DFT results

Q: What does TM give for the YWN₃ (001) surface (C2/c, no. 15) (11.6 Å thick film) (remark: doubtful: it includes the strain energy of another functional's geometry)?
A: The surface energy is 1.77 J/m2.

Q: What does HSE06 give for the PtNi₂B (010) surface (Cmcm, no. 63) (8.3 Å thick film) (remark: doubtful: it includes the strain energy of another functional's geometry)?
A: The surface energy is 1.90 J/m2.

Q: What does HSE06 give for the MgGa₂ (110) surface (I4/mmm, no. 139) (4.3 Å thick film) (remark: doubtful: it includes the strain energy of another functional's geometry)?
A: The surface energy is 0.60 J/m2.

Task: estimate the WC result for the BaSr₂Pd (001) surface (Cmcm, no. 63) (15.5 Å thick film) (remark: doubtful: it includes the strain energy of another functional's geometry).
Answer: surface energy 0.38 J/m2

Task: estimate the MS2 result for the (110) surface of Cd2OS (I-42d) (5.8 Å film) (remark: doubtful: it includes the strain energy of another functional's geometry).
Answer: surface energy 0.57 J/m2

Q: What does BEEF-vdW give for the Hf₂PtAu (100) surface (P2₁/m, no. 11) (10.2 Å thick film) (remark: doubtful: it includes the strain energy of another functional's geometry)?
A: The surface energy is 1.68 J/m2.

Task: estimate the HSE06 result for the Ti₆CSb₂ (101) surface (Fm3̄m, no. 225) (19.1 Å thick film) (remark: doubtful: it includes the strain energy of another functional's geometry).
Answer: surface energy 1.42 J/m2

Q: What does LDA (VWN) give for the L21 ZrNi₂Ga (110) surface (8.5 Å thick film) (remark: doubtful: it includes the strain energy of another functional's geometry)?
A: The surface energy is 1.91 J/m2.

Task: estimate the PBEsol result for the (10-11) surface of BaFe2H6 (P6/mmm) (6.2 Å film).
Answer: surface energy 0.75 J/m2

Q: What does vdW-DF3-opt2 give for the KAlTi₂O₆ (110) surface (C2/c, no. 15) (13.5 Å thick film) (remark: doubtful: it includes the strain energy of another functional's geometry)?
A: The surface energy is 0.77 J/m2.

Task: estimate the LDA result for the (10-10) surface of Fe6Co5Ni (P-3m1) (10.3 Å film) (remark: doubtful: it includes the strain energy of another functional's geometry).
Answer: surface energy 3.31 J/m2

Q: What does PET-OMAD-S (machine-learned potential) give for the Ti₂Mo (001) surface (I4/mmm, no. 139) (4.7 Å thick film)?
A: The surface energy is 1.40 J/m2.

Task: estimate the r2SCAN result for the Zr₃NO (0001) surface (R3̄, no. 148) (10.4 Å thick film).
Answer: surface energy 1.80 J/m2

Task: estimate the PET-OMat-S (machine-learned potential) result for the (001) surface plane of lisiguangite (CuPtBiS₃) (18.7 Å thick film).
Answer: surface energy 0.24 J/m2

Q: What does r2SCAN give for the TaW₆ (101̄0) surface (R3̄, no. 148) (10.3 Å thick film)?
A: The surface energy is 3.66 J/m2.

Q: What does HISS give for the Bi₂SSe₂ (001) surface (Pnma, no. 62) (11.5 Å thick film) (remark: doubtful: it includes the strain energy of another functional's geometry)?
A: The surface energy is 0.22 J/m2.

Q: What does rev-vdW-DF2 give for the (001) surface of AgAs2 (P21/c) (15.4 Å film) (remark: doubtful: it includes the strain energy of another functional's geometry)?
A: The surface energy is 0.90 J/m2.

Q: What does PBEsol give for the ScZr₂Au₆ (010) surface (C2/m, no. 12) (15.3 Å thick film)?
A: The surface energy is 1.11 J/m2.

Task: estimate the HISS result for the (110) surface of Rh2NiAl (Fm-3m) (6.2 Å film) (remark: doubtful: it includes the strain energy of another functional's geometry).
Answer: surface energy 1.81 J/m2

Task: estimate the r2SCAN result for the ordered Cd₀.₇₅Zn₀.₂₅S₀.₅Te₀.₅ (112̄0) surface (P3m1, no. 156) (10.7 Å thick film).
Answer: surface energy 0.25 J/m2

Task: estimate the PBEsol result for the FrGaP (100) surface (Immm, no. 71) (3.9 Å thick film).
Answer: surface energy 0.49 J/m2

Task: estimate the r2SCAN result for the YZrAs (100) surface (I4/mmm, no. 139) (8.1 Å thick film).
Answer: surface energy 1.46 J/m2

Q: What does PBEsol give for the ordered Ta₀.₅Nb₀.₅W₂ (112̄0) surface (P3̄m1, no. 164) (4.5 Å thick film)?
A: The surface energy is 3.21 J/m2.

Q: What does r2SCAN give for the Li₂SrSnSe₄ (100) surface (I4̄2m, no. 121) (7.0 Å thick film)?
A: The surface energy is 0.34 J/m2.

Q: What does MACE-MPA-0 (machine-learned potential) give for the (001) surface of TiGe (Cmcm) (12.8 Å film)?
A: The surface energy is 1.59 J/m2.

Q: What does PET-OMat-S (machine-learned potential) give for the Ni₇Ge₂Si (100) surface (I4/mmm, no. 139) (3.6 Å thick film)?
A: The surface energy is 1.67 J/m2.

Task: estimate the r2SCAN+SOC result for the (10-10) surface of SrMgAu2Ga2 (P-3m1) (15.4 Å film) (remark: doubtful: it includes the strain energy of another functional's geometry).
Answer: surface energy 1.18 J/m2

Q: What does HSE06 give for the (100) surface of Nb2WSi2 (P4/mbm) (13.1 Å film) (remark: doubtful: it includes the strain energy of another functional's geometry)?
A: The surface energy is 2.61 J/m2.

Task: estimate the PET-OMat-S (machine-learned potential) result for the (100) surface of VCoNi2Si5 (Imm2) (5.7 Å film).
Answer: surface energy 1.69 J/m2

Q: What does HSE06 give for the half-Heusler ZrNiBi (110) surface (6.6 Å thick film) (remark: doubtful: it includes the strain energy of another functional's geometry)?
A: The surface energy is 1.06 J/m2.

Q: What does PBEsol give for the MoCo₃Al₂ (110) surface (P4/mmm, no. 123) (7.7 Å thick film)?
A: The surface energy is 2.73 J/m2.

Task: estimate the r2SCAN result for the KNaTeBr₆ (112̄0) surface (P312, no. 149) (11.0 Å thick film).
Answer: surface energy 0.25 J/m2